DFT results

## CH3CHI adsorbed on Ru(0001) precovered with trimethylenemethane at 2.9 per nm², 1.02 nm² cell, tmm: trimethylenemethane
rev-vdW-DF2 results
q_ads (Bader): -0.16 e
ΔΦ_ads: -0.23 eV
wavenumber of the stiffest harmonic adsorbate mode: 3012 1/cm

## the aqueous cleavage of the Si-N bond of Si(OH)2F-NHSiH3 (a cluster model of silicon nitride) by HF with H3PO4, 3 further explicit waters, etchant at 1 mol/L, its parts already together, an alternative to the lowest path found, associative path
r2SCAN-D4/SMD//B3LYP-D4 results
remark: this method missed its lab check; ωB97M-V's Si-N barriers are far below those from measured etch rates
free energy of activation ΔG_act (25 °C, max. rise from reactants or any prior minimum): 45.4 kJ mol⁻¹

## CdTe, Cd vacancy neighboring a P-for-Te substitution, charge -2, C3v symmetry
HSE06 at r2SCAN's lattice results
P–Cd separation averaged over 3 neighbours of the defect's phosphorus atom (64-site supercell, single-k-point sampling): 2.532 angstrom

## Al(CH3CH(CH2)CH3)3 adsorbed on Al/Sc-terminated Al3Sc(111) precovered with 6.9 Cl per nm², 2.03 nm² cell
RPBE//rev-vdW-DF2 results
remark: the same calculation in rev-vdW-DF2 missed its lab check on clean surfaces; it binds differently on the clean surface
change in E_ads with respect to the pristine surface (positive = less strongly bound): 0.49 eV

## AlN, Al vacancy neighboring a Zn-for-Al substitution, charge -1, spin 3/2, about Cs symmetry, nucleus: Al with 4 N at 1.84 to 1.89 Å, 1.84 Å from the atom with the most spin, mean of 2 alike
HSE06 hybrid DFT results
²⁷Al nuclear quadrupole coupling constant (NQCC): -4.22 MHz
electric field gradient asymmetry parameter: 0.06
net spin within the atom's Voronoi cell: 0.004 electrons
PAW-sphere s spin population of the atom: -0.003 electrons
p-projected spin magnetization within the atom's PAW sphere: -0.004 electrons
d-projected spin magnetization within the atom's PAW sphere: 0.005 electrons

## a Ga vacancy near the interface of Si3N4 on the polar faces of Al0.25Ga0.75N, 0.7 Å into the Al0.25Ga0.75N from interface 1, the metal face, (0001), of Al0.25Ga0.75N against Si3N4, at a site bonded to 4 N
HSE06 hybrid DFT results
remark: one site in one model
net magnetic moment (spin only) in charge state 0: 3 Bohr magnetons
shortest N-N distance across the vacancy in charge state 0: 3.16 angstrom
Hirshfeld spin on the main spin-bearing atom, N, q = 0: 0.79 Bohr magnetons

## alpha-Al2O3 (space group R-3c), Zn on Al's site next to interstitial H, net spin 1 μB at charge -1 and 0 μB at charge -2
HSE06 hybrid DFT results
remark: one charge is never the lowest (negative U); the pair isn't bound at some charges; such energies were too low in their lab check
E_em for electron capture at q = -1 (vertical, if radiative): 0.77 eV
E_opt (vertical), electron photoionization to the conduction band from charge -2: 4.85 eV
vertical luminescence energy for valence-band hole capture, initial defect charge -2: 3.26 eV
optical ionization energy (vertical) for hole detrapping from charge -1: 7.34 eV

## amorphous In-Ga-Zn oxide (In:Ga:Zn = 1:4:1), O atom (bonded to 2 In and 1 Ga; 2.81 Å from the defect) at an O vacancy holding one H (charge +1; as H on metal; the missing O was bonded to 3 Ga; nearest metals Ga at 1.7 Å, Ga at 1.9 Å, Ga at 2.4 Å, Ga at 3.6 Å and Ga at 3.8 Å)
r2SCAN meta-GGA results
remark: such values missed their lab check; a learned potential made the glass
C_Q(¹⁷O): 5.22 MHz
quadrupolar asymmetry parameter η_Q: 0.45

## amorphous indium gallium oxide with an atomic In:Ga ratio of 3:1, O atom (bonded to 2 In and 1 Ga; 2.52 Å from the defect) at an O vacancy (charge +2; the missing O was bonded to 3 In and 1 Ga; nearest metals In at 2.1 Å, In at 2.2 Å, In at 2.6 Å, Ga at 2.6 Å and In at 3.6 Å)
HSE06 on r2SCAN geometries results
remark: such values missed their lab check; a learned potential made the glass
C_Q(¹⁷O): 6.22 MHz

## H-terminated Ge(111) (one H per top Ge atom) with 4.8 H per nm² replaced by Br, reaction H(surface) + 1/2 Br2(g) → Br(surface) + 1/2 H2(g), 1.25 nm² cell
r2SCAN+rVV10 results
remark: this method missed its lab check on metals
mean reaction energy between zero coverage and this coverage: -1.38 eV

## a parallel bilayer of CdI2-type PbCl2 in AbC CaB stacking, sites lettered from the bottom, anions in capitals
HSE06-D3(BJ) on r2SCAN+rVV10 geometries results
remark: not checked against measurements; sensitive to the layer spacing, which this method didn't relax
total energy relative to the AbC AbC-stacked bilayer: 105.00 meV per unit cell

## Na2Si2O5 glass, one He atom, at one cell's lowest site, centred 2.51 Å from the nearest atom of the undisturbed glass, closest contact He to Na 2.54 Å, at rest
r2SCAN+rVV10 results
remark: a learned potential made the glass
highest harmonic vibrational wavenumber of the guest in the rigid glass: 190 1/cm
2nd highest harmonic eigenfrequency of the guest with the glass immobilised: 130 1/cm
3rd highest harmonic vibrational wavenumber of the guest in the rigid glass: 80 1/cm

## HCOOH* dissociation to COOH* + H* on C6H6/Mo(110) with 1.7 C6H6 species/nm², 1.75 nm² cell
r2SCAN+rVV10//rev-vdW-DF2 results
remark: not checked against measurements
Δ_rE for separately adsorbed species: -0.54 eV

## amorphous phase of Ru60Ta15C25, melt-quenched
LDA on PBEsol geometries results
remark: some light atoms bonded to each other; a learned potential made the glass
total DOS per atom at the Fermi energy: 0.71 states/(eV atom)

## hexagonal WC (space group P-6m2), vacancy-mediated migration of Ga, on C's site, paired with a vacancy of C
PBEsol on r2SCAN geometries results
remark: not checked against measurements; activation energies built on it missed their lab check
E_m in the (001) plane: 3.17 eV
upper bound on the migration barrier for three-dimensional diffusion: 6.06 eV
energy of the highest solute–vacancy exchange transition state above the lowest-energy solute–vacancy pair: 2.05 eV

## rutile TiO2 with 2 Ti replaced by Sc and 1 by Mo in a supercell of 16 formula units, lowest arrangement found, stress-free, space group Cm, the ideal rutile cell's axes a ≤ b
DFT (PBEsol) results
remark: the same calculation in r2SCAN+rVV10 missed its lab check; the rutile cell can't hold a distortion that may lower it; functionals give different space groups; the cell is polar, so this may be a frozen ferroelectric's response; undoped rutile TiO2 comes out much too soft
wavenumber of the soft transverse optical phonon polarised along a: 27 1/cm
soft-mode wavenumber along b: 27 1/cm
soft-mode frequency along the c axis: 26 1/cm
proportion of the ionic dielectric response along a arising from the soft phonon: 0.83
relative weight of the soft mode in the phonon part of the permittivity (E ∥ b): 0.83
soft-mode fraction of the ionic dielectric constant along c: 0.88

## amorphous In-Zn oxide (In:Zn = 1:5), O atom (bonded to 4 Zn at 1.96 to 2.08 Å) (the lower in coupling of 2 such), defect-free, quenched sample 5
LAK on r2SCAN geometries results
remark: such values missed their lab check; a learned potential made the glass
C_Q(¹⁷O): -3.39 MHz

## [TiO(OH)4]²⁻(aq) + C2H6O2(aq) ⇌ [TiO(C2H4O2)(OH)2]²⁻(aq) + 2 H2O, ligand, in any protonation state: ethylene glycol
r2SCAN-D4/SMD//B3LYP-D4 with 12 explicit outer waters results
remark: not checked against measurements, and ωB97M-V/SMD's mean absolute error on binding constants is 2.5 log units
logarithmic equilibrium constant log K at 25 °C: 6.2

## GaN, Bi-for-Ga substitution, charge +2
HSE06 hybrid DFT results
remark: from a small supercell, whose images affect the defect strongly
minimum principal value of the onsite force-constant tensor Φ_ii of the bismuth atom: 27.5 eV/Å²
intermediate principal on-site spring constant k_mid of bismuth: 29.9 eV/Å²
largest eigenvalue of the on-site force-constant matrix of Bi: 29.9 eV/Å²

## InGaAs2, gallium recoil atom, CuAu-ordered zinc blende structure, bonded to 4 As, 144-atom cell at 0 K, kicked along [0.79 -1 -0.08], 30° from pointing at a bonded neighbour, on a line that passes 0.6 Å from the Ga atom 4.1 Å ahead, one trajectory after a recoil of 13.1 eV
r2SCAN molecular dynamics results
minimum Ga–In distance reached in the cell: 2.39 angstrom
minimum In–In pair separation r_min attained in the simulation box: 3.12 angstrom

## ZnO, Zn vacancy neighboring a Cu-for-Zn substitution, net spin 4 μB at charge +1 and 3 μB at charge 0
HSE06 hybrid DFT results
remark: the spin is unsure
(+1/0) CTL above the VBM: 0.39 eV
(+1/0) CTL below the CBM: 2.15 eV

## bare TiN(100), ordered monolayer of the phosphonic acid C7H9O3P (R-PO(OH)2 → RPO3H* + ½ H2, R = benzyl), 3.74 molecules per nm², 1 per cell
rev-vdW-DF2 results
remark: this kind of calculation missed its lab check; such tilts were far too large
chain tilt angle from the surface normal: 51 degrees

## Rh(acac)(CO)2* → Rh(CH3C(O)CHC(CH2)O)(CO)2* + H* on Rh(211) with a CO precoverage of 7.3 per nm², 1.78 nm² cell, acac: acetylacetonate
optB88-vdW//rev-vdW-DF2 results
remark: the same calculation in rev-vdW-DF2 missed its lab check on clean surfaces' barriers; the barrier may be too high, as the path starts above the reactants' lowest state; it binds differently on the clean surface
ΔE_TS relative to the clean surface (gas-phase reference for both): 1.78 eV

## amorphous indium zinc oxide with an atomic In:Zn ratio of 2:1, O atom (bonded to 3 In and 1 Zn at 1.98 to 2.27 Å), defect-free, quenched sample 6
r2SCAN with semicore states results
remark: such values missed their lab check; a learned potential made the glass
C_Q(¹⁷O): -3.01 MHz